Calculated properties

- amorphous 1:1:2 indium-gallium-zinc oxide, Zn atom (bonded to 4 O; 3.73 Å from the defect) at an O vacancy holding two H (charge +2; as one H on metal and a hydroxyl; the missing O was bonded to 3 In and 1 Zn; nearest metals Zn at 1.9 Å, In at 2.0 Å, In at 2.3 Å, In at 2.9 Å and Zn at 3.7 Å): LAK on r2SCAN geometries (remark: such values missed their lab check; a learned potential made the glass) ⁶⁷Zn NMR quadrupolar coupling parameter C_Q -36.7 MHz
- adsorbed CO layer on N-terminated ε-phase TaN(10-11), supercell area of 1.12 nm²: rev-vdW-DF2 surface work function at 0.9 adsorbates/nm² 4.53 eV, mean atoms-in-molecules (Bader) net charge per adsorbate at 0.9 per square nanometre -1.41 e, surface work function at 3.6 adsorbates/nm² 5.48 eV, mean atoms-in-molecules (Bader) net charge per adsorbate at 3.6 per square nanometre -0.45 e, surface work function at 5.4 adsorbates/nm² 5.60 eV, mean atoms-in-molecules (Bader) net charge per adsorbate at 5.4 per square nanometre -0.47 e
- amorphous In-Ga-Zn oxide (In:Ga:Zn = 1:3:2), Zn atom (neighbours O at 1.92, 1.94, 1.95 and 2.08 Å; nearest metal Zn at 2.80 Å; 2.45 Å from the defect) at interstitial H (charge 0; as H on metal; nearest metals Zn at 1.9 Å, Zn at 2.5 Å, Ga at 2.5 Å, Zn at 2.7 Å and Ga at 3.0 Å): HSE06 on r2SCAN geometries (remark: a learned potential made the glass; the structure isn't a minimum in HSE06; this form is never the stable one in HSE06) local s spin magnetization inside the PAW sphere -0.003 electrons, p-orbital spin population in the atom's PAW sphere -0.003 electrons, d component of the site-projected spin magnetisation (PAW sphere) 0.002 electrons
- low-density a-InGaZnO4 (ρ = 5.24 g/cm³), O atom (bonded to 2 In, 1 Ga and 1 Zn; 3.71 Å from the defect) at interstitial H (charge +1; as a hydroxyl; nearest metals In at 2.6 Å, In at 2.6 Å, In at 2.9 Å, Ga at 3.1 Å and In at 3.1 Å): LAK on r2SCAN geometries (remark: such values missed their lab check; a learned potential made the glass) ¹⁷O NMR quadrupolar coupling parameter C_Q -1.90 MHz
- Al3Ta intermetallic in No. 139, aluminum interstitial, D0₂₂ phase: RPBE (remark: the same calculation in r2SCAN missed its lab check on diffusion in compounds) migration barrier perpendicular to the c axis 1.03 eV, E_a for diffusion in the a–b plane, formation energy included, stoichiometric material at 300 °C 4.96 eV, c-axis migration barrier 1.59 eV, c-axis diffusion activation energy Q, E_f + E_m, stoichiometric composition at 300 °C 5.51 eV
- O-precovered Ru(0001) (0.25 ML, hcp sites, 2×2), C atom (bonded to 3 H and Al; one of 2 alike) of intact adsorbed AlMe2(OiPr), coverage = 0.99/nm2: r2SCAN on r2SCAN+rVV10 geometries C Bader charge (ground state) -0.70 e, Bader charge of C with the core hole (hole charge included) -1.36 e, increase in the adsorbate's Bader electron population with the core hole (an overestimate of the charge transfer) 0.27
- gas-phase ion-pair formation e⁻ + NiCp(allyl) → Ni(allyl)⁺ + Cp⁻ + e⁻: ωB97M-V//ωB97X-D3(BJ) (remark: not checked against measurements) E_th (thermochemical, 0 K) 8.69 eV
- amorphous SiOₓ with x = 1.75 (modelled as Si40O70), reaction Si-O + NH3 → Si-NH2 + H-O of one molecule with one Si-O bond, mean over 3 typical bonds: r2SCAN+rVV10 (remark: barely checked against measurements; the glass is a bond-switching model; probably about 0.2 eV too low, to judge by coupled cluster on molecules; at some sites the attacked bond doesn't fully break; at some sites it includes the molecule's move from another atom, where it may react more easily) E_a (from the molecule's lowest state next to the bond) 2.26 eV
- amorphous SiO2 with 4.1 OH per 100 Å² of surface, reaction [C2H3O2]* + WF6 → F* + [C2H3O2]WF5 at a full inhibitor layer of acetic acid (bound by AcOH + OH* → C2H3O2* + H2O; 3.4 per nm²), cell footprint 1.45 nm², gas pressure set to 10 Pa: transition-state theory on HSE06-D3(BJ)//r2SCAN+rVV10 (remark: not checked against measurements; an unconfirmed saddle; one patch of a glass that a learned potential made; the slab has a lower form; with estimated vibrations) Arrhenius activation energy of the reaction from the adsorbed state at 400 °C 1.52 eV, log10 k_fwd (k_fwd in s⁻¹, adsorbed reactant) at 400 °C -0.8, lg(k_rev/s⁻¹), T = 400 °C -3.1, log10 of the reaction probability per surface collision at 400 °C -13.9
- gaseous SiBrI2, name: bromodiiodosilyl radical: r2SCAN-D4//ωB97X-D3(BJ) (remark: not checked against measurements) vertical IE 8.20 eV, vertical electron affinity (VEA) 2.09 eV, EA_ad 3.00 eV, vertical photodetachment energy of the anion 3.49 eV
- silicon (amorphous, hydrogenated, 10 at.% H, cell formula H12Si108), reaction Si-H + H2 → Si-H + H2 of one molecule with one Si-H bond, at a 1.5 Å bond chosen as representative, where the Si under attack has one H neighbor at 1.50 Å and three Si at 2.38, 2.39 and 2.41 Å, and the leaving H is bound to 1 Si: r2SCAN+rVV10 (remark: barely checked against measurements; a learned potential made the glass; other bonds change too; probably about 0.2 eV too low, to judge by coupled cluster on molecules) E_a (from the molecule's lowest state next to the bond) 2.33 eV
- magnesium on hafnium's site in a stack of monoclinic HfO2(001) sandwiched between Ti3AlC(001) electrodes, distance 2.9 Å to the electrode's outermost atomic plane, interface 1, bonds to 6 O, 7.5×10¹³ cm⁻²: DFT (PBEsol) (remark: one site in one model; the oxide holds a little charge at the Fermi level; only its sign was checked against measurements) shift of the metal/oxide barrier for electrons (positive toward higher effective work function) 0.25 eV
- fluorine-passivated Si(100)-2×1 surface with one fluorine atom on each dimer atom, etch step F2(g) → F (on a further Si and a further Si) + F (on the site's neighbour Si), with the surface's Si-Si parted (the first reaction of F2 near the Si-Si dimer bond of (*O)2(*SiF)SiF; O inserted in two of its back bonds), cell area 1.18 nm²: transition-state theory on rev-vdW-DF2//r2SCAN+rVV10 (remark: r2SCAN+rVV10 missed its lab check on barriers; another bond may react more easily) log₁₀[r(1 Torr, 25 °C)/s⁻¹] for reaction from the gas phase (r per free site) 4.3, log₁₀[r(1 Torr, 250 °C)/s⁻¹] for reaction from the gas phase (r per free site) 3.9, log₁₀[r(1 Torr, 600 °C)/s⁻¹] for reaction from the gas phase (r per free site) 3.9
- a-InZnO (In:Zn = 1:1), In atom (bonded to 6 O; 3.58 Å from the defect) at interstitial H (charge -1; as H on metal; nearest metals In at 1.8 Å, Zn at 2.3 Å, Zn at 2.6 Å, Zn at 2.7 Å and In at 3.2 Å): DFT (r2SCAN) (remark: not checked against measurements; a learned potential made the glass; usually not the lowest form at this charge; without the cell's charged background, about 0.2 eV higher per unit of positive charge; with the core hole its sign may differ) initial-state In 1s core-level shift (CLS) from the mean In binding energy in the defect-free film -0.32 eV, initial-state ΔBE(In 1s) vs. the same atom without the defect -0.03 eV
- the gas-phase ion-pair formation e⁻ + SiBr(NMe2) → SiBr⁺ + NMe2⁻ + e⁻: CCSD(T)//ωB97X-D3(BJ) (remark: not checked against measurements) E_th (thermochemical, 0 K) 10.80 eV
- one Ta atom on a substrate-free 1T-HfSe2 single layer with an isolated Se vacancy in the upper atomic plane of Se, at the saddle point for penetration through the sheet: r2SCAN+rVV10 z coordinate relative to the sheet's mid-plane 0.01 Å, net atomic charge of Ta from Bader analysis 0.78 e, nearest-neighbor Ta–Se distance 2.48 Å, nearest-neighbor Ta–Hf distance 2.74 Å, distortion energy of the sheet 3.12 eV
- W-site Bi in amorphous W2N, sample mean, one value per site: RPBE on r2SCAN geometries (remark: not checked against measurements; a learned potential made the glass) site-substitution energy against elemental bulk Bi and W 2.60 eV
- NH2/OH/NH-terminated amorphous Si2N2O (1.7, 3.4 and 3.4 groups/nm², respectively), Ge2H6 adsorbed, cell footprint 1.18 nm², gas pressure set to 10 Pa: transition-state theory on HSE06-D3(BJ)//r2SCAN+rVV10 (remark: not checked against measurements; one patch of a glass that a learned potential made; the slab has a lower form) common logarithm of the fraction of sites occupied by the intact molecule at equilibrium at 250 °C, disregarding reactions -6.9
- AlMe3 adsorbed on hydroxylated monoclinic HfO2(001), with 7.6 bridging OH per nm², adsorbed as the whole molecule, 0.95 per square nanometre: HSE06-D3//r2SCAN+rVV10 (remark: not checked against measurements; counts from the monomer, though the vapour can be largely dimers) adsorbate binding energy E_b (more negative = stronger binding) -1.90 eV
- gas-phase dissociative ionization e⁻ + InH3(SMe2) → InH2(SMe2) + H⁺ + 2 e⁻: r2SCAN-D4//ωB97X-D3(BJ) (remark: not checked against measurements) E_th (thermochemical, 0 K) 16.62 eV
- a Si dangling bond (backed by three O) near the interface of SiO2 on Si0.5Ge0.5(001) strained to Si, 3.6 Å into the amorphous SiO2 from interface 2, total charge 0, reaction: Si• + HF → Si-F + H: LC-ωPBE (remark: one path at one site in one model; the released atom ends up bonded, not free; not checked against measurements) energy change from the isolated neutral dangling bond and gaseous HF to the initial state -0.29 eV, TS energy referenced to the separated reactants, neutral dangling bond and gas-phase HF 0.80 eV, energy of the separated products relative to the separated reactants -1.07 eV
- gas-phase dissociation AsH(OMe)⁻ → AsH⁻ + OCH3: ωB97M-V//ωB97X-D3(BJ) (remark: not checked against measurements) dissociation energy at 0 K 2.73 eV
- uncovered (110) face of molybdenum, C atom (bonded to H and 2 C, and to 3 Mo of the surface) of intact adsorbed Pt(MeCp)Me3, coverage = 0.89/nm2: r2SCAN+rVV10 (remark: partly dissociated, with a bond stretched by over 18%) length of the C–H bond 1.14 Å, smallest bond length d(C–C) 1.45 Å, longest C–C bond length 1.46 Å, shortest C–Mo_surf bond distance 2.29 Å, d_max(C–Mo) to the surface 2.66 Å, vertical distance above the highest heavy atom of the adsorbate-free surface 1.9 Å
- a Si dangling bond (backed by three Si) near the interface of Al2O3 on Si(001), 0.9 Å into the Si from interface 1, the upper (001) face of Si against Al2O3, total charge 0, reaction: Si-H → bare Si + H in a nearby bond: HISS (remark: one path at one site in one model; the atom ends bonded to another, not bare; the products have a lower arrangement; the same calculation in HSE06 missed its lab check) reverse energy barrier 0.64 eV, E_FS − E_IS 1.60 eV